InAlN2 [R3m], at 6 GPa by GW (G0W0@PBEsol) → calculated energy band gap 1.9 eV; vs observed: Al0.5In0.5N (alloy, wurtzite, P63mc): optical gap = 2.56 eV (film, sputtered on sapphire, degenerate n-type 10^20-10^21 cm-3, Burstein-Moss shifted)
Ag2I3 [R-3c], at 4 GPa by PBE+D3(BJ) → calculated energy band gap 0.0 eV
wurtzite Si$_{0.5}$Ge$_{0.5}$ by PBE → calculated energy band gap 0.4 eV; vs observed: Si0.5Ge0.5 (alloy, amorphous): optical gap = 1.43 eV (film, hydrogenated a-Si,Ge:H, about 50 at.% Ge, magnetron sputtered, Tauc plot)
GeSi2 [I-4m2], +1% biaxial strain in the (001) plane by SCAN → calculated energy band gap 0.6 eV
Pb$_{2}$HfTiO$_{6}$ [P4mm], under biaxial strain of +2% in the (001) plane by B3LYP → calculated energy band gap 4.0 eV
Pb$_{2}$SnTiO$_{6}$ [P4mm], at 3 GPa by HSE06 → calculated energy band gap 2.9 eV
CuScAsCl [R3m] by PBE+D3(BJ) → calculated energy band gap 0.0 eV
ordered Ge$_{0.25}$Si$_{0.75}$O$_{2}$ [Cmmm] by HSE06@PBE → calculated energy band gap 5.6 eV
Ce$_{2}$SnSiO$_{8}$ [I$\bar{4}$m2], (110) plane strained biaxially by +2%, remaining dimensions unchanged by PBE0 → calculated energy band gap 3.4 eV
ordered Zr$_{0.5}$Ti$_{0.5}$H$_{2}$ [C2/m] by RPBE → calculated energy band gap 0.0 eV
chalcopyrite copper indium diselenide, under biaxial strain of +0.5% in the (001) plane by PBEsol → calculated energy band gap 0.0 eV; vs observed: unstrained CuInSe2 (chalcopyrite, I-42d): band gap = 1.0 eV (298 K)
VReIrPt [Pmm2], -1.5% biaxial strain in the (001) plane by PBE → calculated energy band gap 0.0 eV
RuPd$_{3}$ [P$\bar{6}$m2], at 2 GPa by LAK → calculated energy band gap 0.0 eV
BAs (boron arsenide) [P6$_{3}$/mmc] by B3PW91 → calculated energy band gap 0.0 eV; vs observed: BAs (cubic, F-43m): band gap = 1.81 eV
Zr$_{2}$OsCu [P4/mmm] by LDA+SOC → calculated energy band gap 0.0 eV
YScAlInN$_{4}$ [Cm], +2.4% uniaxial strain parallel to [001] by r²SCAN → calculated energy band gap 1.9 eV